First-principles data

r²SCAN gives a free-standing [111] nanowire (d = 0.57 nm) of RuAl (Pm-3m) (Al₅Ru₅ per period, 10 atoms in total) (remark: magnetic here, unlike the bulk, perhaps spuriously; a lower magnetic state may have been missed) a largest atomic magnetic moment of 1.14 μB, a lowest atomic magnetic moment (negative if opposed to the largest) of -0.45 μB and a net sum of the atomic magnetic moments (per 10-atom cell) of 1.85 μB. scalar-relativistic r2SCAN gives an isolated pair of neutral He atoms (lowest electronic state found, classical scattering by the repulsive part of the potential, by centre-of-mass energy) (remark: this method missed its lab check on noble gases' repulsion below 80 eV) a momentum-transfer cross section (at 100 eV) of 0.307 Å² and a momentum-transfer cross section (at 300 eV) of 0.0826 Å². r2SCAN+rVV10 predicts that a single Cu adatom on bare wurtzite ZnO(10-10) has a distance to the nearest O atom (at the easiest hop's saddle) of 2.17 Å, a height above the clean surface's outermost atom (at the easiest hop's saddle) of 1.09 Å, a Bader charge (at the easiest hop's saddle) of 0.32 e and a magnitude of its Hirshfeld spin moment (at the easiest hop's saddle) of 0.35 μB. r²SCAN gives a Ga atom (neighbours O at 1.85, 1.85 and 1.85 Å; H at 1.65 Å; nearest metal Zn at 3.03 Å; 1.65 Å from the defect) at an O vacancy holding one H (charge +1; as H on metal; the missing O was bonded to 2 Ga and 1 Zn; nearest metals Ga at 1.8 Å, Zn at 1.8 Å, Ga at 2.9 Å, Zn at 3.8 Å and Ga at 3.9 Å) in InGaZnO₄ (amorphous) (remark: such values missed their lab check; a learned potential made the glass) a quadrupole coupling C_Q of ⁷¹Ga of 15.8 MHz and a field-gradient asymmetry η of 0.69.